First-principles data

PBE run on monoclinic cadmium magnesium zinc oxide (CdMg3ZnO5) (#8) finished: mixing energy relative to CdZn4O5 and CdMg4O5 in the Cm structure = -5.401 meV atom⁻¹